First-principles data

compound & system & functional & remark & result \\
\hline
bare Mo(110) & ordered monolayer of the phosphonic acid C6H2F5O3P (R-PO(OH)2 → RPO3H* + ½ H2, R = pentafluorophenyl), 4.09 molecules per nm², 2 per cell & BEEF-vdW on rev-vdW-DF2 geometries & this kind of calculation missed its lab check; such changes were mostly too negative & change in work function after coating (Δφ) -0.59 eV \\
bare β-Ga2O3(010) & ordered monolayer of the phosphonic acid C4H11O3P (R-PO(OH)2 → RPO3H* + H*, R = butyl, H* on a surface anion), 2.91 molecules per nm², 2 per cell & rev-vdW-DF2 & this kind of calculation missed its lab check; such changes were mostly too negative; protons moved, so the layer isn't quite the equation's product; includes a rearrangement of the surface & ΔWF upon coating (vacuum-level offset, band bending not included) -0.94 eV \\